Computed values

We ran LAK on r2SCAN geometries on a Zn atom (bonded to 5 O; 3.81 Å from the defect) at an O vacancy holding one H (charge -1; as H on metal; the missing O was bonded to 1 In and 3 Ga; nearest metals Ga at 2.0 Å, Ga at 2.2 Å, Ga at 2.5 Å, In at 2.5 Å and In at 2.9 Å) in non-crystalline InGaZnO4 (remark: such values missed their lab check; a learned potential made the glass; metals trap two of the electrons, and in HSE06 such forms are almost never as stable as charge +1) and found that its quadrupole coupling C_Q of ⁶⁷Zn is 17.1 MHz.